Compound	Space group	Case	Method	Remark	Result	measured
ZnSnP2	R-3m, no. 166	-	r2SCAN+rVV10	-	mass per unit volume 4.57 g/cm^3; energy relative to competing phases 125 meV per atom; cohesive energy E_c 3.20 eV per atom; electronic DOS g(E_F) 0.17 per eV per atom	ZnSnP2 (chalcopyrite, I-42d): density = 4.53 g/cm³ (from lattice constants)
AgTaO3	R-3c, no. 167	-	DFT-HSE06	-	formation energy per atom -2.1 eV per atom	-
Sr7ZnMn16F48	P3, no. 143	-	DFT-HSE06	the magnetic order is undecided	magnetic moment per atom 1.0 μB/atom	-
AlSiCN	P3m1	Be on Al's site	the study of a defect in DD-RSH-CAM (with r2SCAN+rVV10's lattice and size correction)	-	acceptor charge transition level (CTL) of the defect above E_V in DD-RSH-CAM 1.06 eV; DD-RSH-CAM depth of the defect's deepest level from the nearer band edge 1.06 eV	-
CsRu4GaAl2Ge	P4/nmm, no. 129	-	r2SCAN+rVV10	-	bulk modulus 57 GPa	-
MgZn3Te4(110) slab	I-42m, no. 121	-	r2SCAN+rVV10	-	CBM depth below vacuum (semi-local functional) 3.57 eV; ionisation potential from a semi-local functional 5.58 eV	-
huttonite (ThSiO4)	-	(130) surface	DFT-r2SCAN	-	surface formation energy 1.0 J/m²	-
I-Cu2WS4	-	neutral copper vacancy, Cu-rich conditions	DFT-r2SCAN	-	formation energy 1.6 eV	-
Zr8Ru2N5	P4/nmm, no. 129	-	DFT-r2SCAN	-	shear modulus 121 GPa; tensile modulus 306 GPa	-
NaLiMgSiTe4	I-4	-	the study of doping limits (r2SCAN, against HSE06's band edges)	-	p-type dopability limit above the valence band edge 0.67 eV; n-type doping limit below the conduction band minimum 1.15 eV; lower of the n-type and p-type doping limits 0.67 eV	-
EuTl3(10-10) slab	P63/mmc, no. 194	-	RPBE	on (10−10), nearest to Eu and Tl	RPBE dissociative adsorption energy of N2 (adjacent fragments) 1.25 eV	-
PtCu2Si3	P63/mmc, no. 194	-	DFT-r2SCAN	-	formation energy per atom 0.1 eV per atom	-
V4Os	P42/mmc, no. 131	-	DFT-r2SCAN	-	average volume per atom 13 Å3/atom	-
CaRhO3	Pbam	-	DFT-r2SCAN	the magnetic order is undecided	largest atomic magnetic moment 0.58 Bohr magnetons; saturation magnetic polarisation J_s 0.21 T; magnitude of the spin polarization at the Fermi level 99 %; FM stabilisation energy against the most favourable competing order 4 meV per magnetic atom	-
wurtzite MgTe(10-10) slab	P63mc, no. 186	against: CdTe	band alignment (HSE06, as a correction to r2SCAN+rVV10)	-	HSE06 conduction band offset relative to CdTe for the most stable surface 1.09 eV; hole barrier height Φ_h from CdTe (HSE06, most stable facet) 0.69 eV; lowest carrier injection barrier from CdTe calculated with the HSE06 hybrid functional 0.69 eV	-
FeCoGa6	Cmmm	-	DFT-PBEsol	-	shear modulus 68 GPa; tensile modulus 170 GPa	-